We ran PBE+D3(BJ) on Sb at the S position in Pt3S2Se4 (C2/m) (substituted fraction x = 1/6) and found that its length of lattice vector a is 11.58 Å, its b is 3.736 Å, its unit-cell parameter c is 8.050 Å, its average distance from the dopant site to its 3 nearest neighbors is 2.630 Å and its ΔV/V (per-atom volumes) is 1.614 %.
We ran LDA on GeSiO4(110) surface (I4_1md) (thickness t = 8.6 Å) and found that its electron affinity χ is 5.8 eV.
When Sn2CuAu(10-10) surface (P-3m1) (thickness t = 3.7 Å) is calculated with PBE (remark: doubtful), the density of states within about 0.2 eV of the Fermi energy is 0.552 states/eV per atom.
When Li6Cl5Br (P2/m) is calculated with HSE06@PBE, the calculated largest eigenvalue gap in the neighborhood of the Fermi level is 6.890 eV and the calculated energy gap between occupied and unoccupied states is 6.890 eV.
We ran r2SCAN+D3(BJ) on a sheet of 2H-TaS2 (1L nanosheet) and found that its cleaving energy is 0.4 J/m².
When the (11-20) surface of AlInO3 (R3c) (10.3 Å film) is calculated with HSE06@PBE, the calculated minimum direct band gap is 3.379 eV.
We ran LDA on w-BN(11-20) surface (P6_3mc) (thickness t = 6.4 Å) and found that its ⟨dNN⟩ is 1.481 Å, its separation of the film's two opposite outermost atomic planes is 4.970 Å and its smallest interatomic separation is 1.404 Å.
We ran MACE-MPA-0 (machine-learned potential) on TiHfSi4 (F222) and found that its polycrystalline shear modulus in the Voigt-Reuss-Hill approximation is 94.68 GPa and its E_Hill is 235.7 GPa.
We ran r2SCAN+rVV10 on a sheet of HgSO4 (Pmn2_1) (1L nanosheet) and found that its ionization energy is 7.6 eV.
We ran PBEsol on IrLaP(110) surface (I4_1md) (thickness t = 4.4 Å) and found that its density of states within about 0.2 eV of the Fermi energy is 0.570 states/eV per atom.
We ran PBEsol on B substituting for Si in alpha-cristobalite SiO2 (P41212) (1 in 8) and found that its net spin magnetic moment per cell is 1 μB and its maximum atom-resolved spin moment is 0.142 μB.
We ran PBEsol on O at the N position in MoTiN2 (P-6m2) (substituted fraction x = 1/18) and found that its density of states within about 0.4 eV of the Fermi energy is 0.527 states/eV per atom.
We ran PBEsol on Al4InP2As3 (R3m) and found that its calculated band gap is 0.7 eV.
When the (010) surface of PtNiSi2 (Pmc21) (5.9 Å film) is calculated with optB88-vdW, the density of states within about 0.2 eV of the Fermi energy is 0.628 states/eV per atom.
When γ-CuTi(100) surface (thickness t = 7.8 Å) is calculated with RPBE, the work function Φ is 3.4 eV.
We ran PBE0@PBE on ZnTe and found that its calculated band gap is 2.7 eV. Experimentally, ZnTe (F-43m) has a band gap of 2.3 eV (300 K).
We ran r2SCAN on Pd2CoHf3Ge3(010) surface (Amm2) (thickness t = 5.9 Å) and found that its calculated band gap is 0.0 eV.
When a sheet of Si3H (P-3m1) (1 layer) is calculated with HSEsol, the ionization energy is 5.0 eV.
We ran PBE+D3(BJ) on a sheet of Sb4Se3Te3 (Pm) (1L nanosheet) and found that its ⟨dNN⟩ is 2.767 Å, its vertical height h between the lowest and highest atoms is 12.04 Å, its length of lattice vector a is 4.097 Å and its b is 11.38 Å.
When NbBiCs4Br3Cl9 (Cm) is calculated with MACE-MPA-0 (machine-learned potential) (remark: doubtful: it relaxed to a cell whose proportions differ from the given one's by over 8%), the cell volume per atom is 41 Å^3/atom.
When a sheet of CdPSe3 (R-3) (2 ML) is calculated with PBE0@PBE, the electron affinity χ is 3.8 eV.
We ran rev-vdW-DF2 on a sheet of HfPtSe2Te2 (remark: doubtful: the cells may differ in a second way, such as a distortion that only some of them made, so their differences needn't come from the stated change) and found that its ionization energy is 4.7 eV.
We ran PBEsol on F at the B position (site 2 of 2) in Cr2ThB6 (Immm) (16.7% F doping) (remark: doubtful: differences from other cells or methods may come from unequal k-meshes, smearings or other settings) and found that its maximum atom-resolved spin moment is 0.563 μB.
When B substituting for Ge (site 3 of 4) in Ge2Si (P-1) (1 in 16) is calculated with PBE, the length of lattice vector a is 3.953 Å, the b is 6.805 Å, the unit-cell parameter c is 10.45 Å, the average distance from the dopant site to its 4 nearest neighbors is 2.154 Å and the ΔV/V (per-atom volumes) is -4.199 %.
When a sheet of CaCdI4 (P2/m) (4 layers) is calculated with PBE+D3, the ionization energy is 6.3 eV.
When a neutral Pt-on-Y antisite defect in Pt2YSi2 (P4/nmm) (supercell of 30 atoms) is calculated with r2SCAN (remark: doubtful: the average over energy may be far from the value at the Fermi level itself, and can even change the other way), the density of states within about 0.4 eV of the Fermi energy is 0.373 states/eV per atom.
When P at the Ge position (site 3 of 3) in SnSi4C2Ge3 (Cm) (substituted fraction x = 1/9) is calculated with GFN1-xTB (tight binding), the density of states within about 0.4 eV of the Fermi energy is 0.127 states/eV per atom.
We ran PET-OMat-S (machine-learned potential) on chalcopyrite AlCuTe2(110) surface (thickness t = 10.8 Å) and found that its surface energy is 0.3 J/m².
We ran PBEsol on YCaAsS(110) surface (P4/mmm) (thickness t = 8.5 Å) and found that its calculated band gap is 0.3 eV.
We ran PBE on GeSi3(11-20) surface (P3m1) (slab thickness 3.8 Å, H-passivated) and found that its electron affinity χ is 2.5 eV.
We ran SevenNet-l3i5 (machine-learned potential) on SiS2O6 (P2_1/c) and found that its cell volume per atom is 13 Å^3/atom.
We ran r2SCAN+D3(BJ) on a sheet of WSeS (C2/m) (2 layers) and found that its ionization energy is 5.3 eV.